optPBE-vdW predicts that intermetallic YCd₅ (F-43m) has an atomic volume of 24 Å^3/atom.
HSE predicts that intermetallic FeCo₂Ni₅ (P2/m) has an atomic volume of 11 Å^3/atom.
r2SCAN+rVV10 predicts that 1T-NbS2 (P-3m1) has an atomic volume of 19 Å^3/atom.
LDA predicts that Ag2HgGaF6 (C2/m) has an atomic volume of 12 Å^3/atom.